{"formula": "monoclinic FeNa3B4O9", "sg": "P2_1/m", "xc": "HSE06 hybrid DFT", "calculated lowest direct bandgap [eV]": 4.53}